{"compound": "Pb3TiO6", "space_group": "I4mm, No. 107", "method": "hybrid DFT (HSE06)", "calculated bandgap energy [eV]": 2.40}
{"compound": "Rh2Ir2Pt", "space_group": "C2/m", "method": "DFT (r2SCAN)", "calculated bandgap energy [eV]": 0.00}